DFT results

[DFT (PBEsol)] Heusler Cu2InY: density of states within about 0.2 eV of the Fermi level = 0.346 states/eV per atom, mean Fermi velocity = 6.580 10⁵ m/s, shear modulus (Hill average) = 42.87 GPa, Young's modulus (Hill average) = 112.1 GPa, elastic constant C11 = 142.1 GPa, elastic constant C12 = 74.88 GPa
[DFT-LDA] CsGeI6Sb in P312, under 4 GPa pressure: volume = 37.7 Å³/atom